Computed values

When AlBi₂O₆Sc [R3] (+1.5% biaxial strain in the (0001) plane, other dimensions held) is calculated with PBEsol (remark: without LO-TO splitting), the highest phonon wavenumber at q = 0 (without LO–TO splitting) is 666 1/cm.